Computed values

Within r2SCAN meta-GGA, Zn substituting for In in Na5InS4 (space group P21/m) (1 in 4) is found to have a substitutional energy of 1.7 eV.

Within HSE06 hybrid DFT, a selenium dopant on a tellurium site (site 1 of 3) in triclinic Sc4STe5 (space group P-1, no. 2) (1 in 15) (remark: doubtful: it includes the strain energy of another functional's geometry) is found to have a substitutional energy of -0.7 eV.

A palladium dopant on a nickel site in orthorhombic CaYNi4Si4 (space group Cmmm, no. 65) (1 in 12) was studied in PET-OMat-S (machine-learned potential), where its substitutional energy equals -0.1 eV.

A zinc dopant on an indium site (site 5 of 5) in trigonal In5Ga3Se8 (space group P3m1, no. 156) (1 in 15) was studied in PET-OMat-S+D3(BJ) (machine-learned potential), where its substitutional energy equals 0.4 eV.

Hg substituting for In (site 2 of 2) in In4Al3Sb7 (space group Imm2) (1 in 8) was studied in HSE06 hybrid DFT (remark: doubtful: it includes the strain energy of another functional's geometry), where its substitutional energy equals 1.1 eV.

Within r2SCAN meta-GGA, a lutetium dopant on a lanthanum site in double perovskite NaLaFeWO6 (1 in 4) is found to have a substitutional energy of 0.4 eV.

Within GGA-PBEsol, Ru substituting for Al in chalcopyrite CuAlSe2 (space group I-42d) (1 in 10) is found to have a substitutional energy of 3.4 eV.

Within r2SCAN meta-GGA, Si substituting for Ga in rock-salt GaTe (space group Fm-3m) (1 in 27) is found to have a substitutional energy of 1.1 eV.

Within HSE06+D3(BJ), I substituting for Te in W2Mo2S7Te (space group Pm) (1 in 4) (remark: doubtful: it includes the strain energy of another functional's geometry) is found to have a substitutional energy of 1.1 eV.

Within GGA-PBEsol, Ru substituting for In (6-fold site) in Pt2In3 (space group P-3m1) (1 in 18) is found to have a substitutional energy of 2.6 eV.

Within DFT-LDA, a phosphorus dopant on a nitrogen site (next to 1 Ga and 3 In) in monoclinic InGaNAs (space group Cm, no. 8) (1 in 8) (remark: doubtful: it includes the strain energy of another functional's geometry) is found to have a substitutional energy of 0.1 eV.

Within r2SCAN meta-GGA, Mg substituting for In in rock-salt InP (space group Fm-3m) (1 in 16) (remark: doubtful) is found to have a substitutional energy of -0.5 eV.

Ni substituting for Cu in Sc4PtCu2Al (space group R-3m) (1 in 8) was studied in optB86b-vdW (remark: doubtful: it includes the strain energy of another functional's geometry), where its substitutional energy equals -0.4 eV.

Within HSE06 hybrid DFT, a tungsten dopant on a hafnium site in orthorhombic Hf2ZrTaSi2 (space group Fmm2, no. 42) (1 in 12) is found to have a substitutional energy of 1.3 eV.

Within r2SCAN+rVV10+SOC, a lead dopant on an indium site (4-fold site) in triclinic SrPt2In2 (space group P-1, no. 2) (1 in 12) (remark: doubtful: it includes the strain energy of another functional's geometry) is found to have a substitutional energy of 0.5 eV.

Within PET-OMat-S (machine-learned potential), K substituting for Sr in SrAgCu2Sb2 (space group P-3m1) (1 in 4) is found to have a substitutional energy of 1.3 eV.

Within MACE-MPA-0 (machine-learned potential), a chromium dopant on a vanadium site in orthorhombic TiV2Si6 (space group C222, no. 21) (1 in 8) is found to have a substitutional energy of 0.3 eV.

Within r2SCAN meta-GGA, a zinc dopant on a silver site in Heusler ScAg2In (1 in 16) is found to have a substitutional energy of 0.0 eV.

Within optB88-vdW, a germanium dopant on a tin site (next to 1 Pt and 1 Sn) in triclinic Sr3PtSn3 (space group P-1, no. 2) (1 in 12) (remark: doubtful: it includes the strain energy of another functional's geometry) is found to have a substitutional energy of 0.1 eV.

Within GGA-PBEsol, a hafnium dopant on a niobium site in monoclinic Sr2NbN3 (space group C2/c, no. 15) (1 in 4) is found to have a substitutional energy of 1.2 eV.

Within r2SCAN meta-GGA, an aluminum dopant on a tantalum site in fergusonite LuTaO4 (space group C2/c, no. 15) (1 in 4) (remark: doubtful) is found to have a substitutional energy of 5.5 eV.

Within MS0, a bromine dopant on an oxygen site in monoclinic La2C2N4O (space group C2/c, no. 15) (1 in 6) (remark: doubtful: it includes the strain energy of another functional's geometry) is found to have a substitutional energy of 5.7 eV.

Ni substituting for Ir in Hf2MnIr (space group Fm-3m) (1 in 8) was studied in MACE-MPA-0 (machine-learned potential), where its substitutional energy equals 1.4 eV.

A ruthenium dopant on a titanium site in MgAgAs-type TiPtGe (1 in 8) was studied in HSE06 hybrid DFT (remark: doubtful: it includes the strain energy of another functional's geometry), where its substitutional energy equals 4.2 eV.

Within PET-OMat-S (machine-learned potential), a boron dopant on a silicon site (site 1 of 7) in orthorhombic SnSi13 (space group Imm2, no. 44) (1 in 26) is found to have a substitutional energy of 0.6 eV.

Within GGA-PBEsol, a cadmium dopant on a palladium site (next to 2 Al, 7 Pd and 4 Sc) in orthorhombic Sc2Pd5Al (space group Pbam, no. 55) (1 in 20) is found to have a substitutional energy of 2.0 eV.

W substituting for Sr in SrCa2YPt (space group P2/m) (1 in 6) was studied in DFT-LDA (remark: doubtful: it includes the strain energy of another functional's geometry), where its substitutional energy equals 4.0 eV.

Within GGA-PBEsol, an iron dopant on a boron site in tetragonal Mg3BN3 (space group P4/mmm, no. 123) (1 in 8) is found to have a substitutional energy of 3.3 eV.

Substitutional titanium (site 2 of 2) in 4H-Ge (space group P63/mmc, no. 194) (1 in 32) was studied in HSE06 hybrid DFT, where its substitutional energy equals 1.6 eV.

Within HSE06+D3(BJ), a hafnium dopant on a tin site in trigonal ZrSnS2Se2 (space group P-3m1, no. 164) (1 in 4) (remark: doubtful: it includes the strain energy of another functional's geometry) is found to have a substitutional energy of -3.2 eV.

Within r2SCAN+D3(BJ), a gallium dopant on a boron site in cubic BN (space group F-43m, no. 216) (1 in 27) (remark: doubtful: it includes the strain energy of another functional's geometry) is found to have a substitutional energy of 4.9 eV.

Within SG4, Cl substituting for Se (next to 3 Ta) in a sheet of TaMoSe4 (1 in 24) (remark: doubtful: it includes the strain energy of another functional's geometry) is found to have a substitutional energy of -0.6 eV.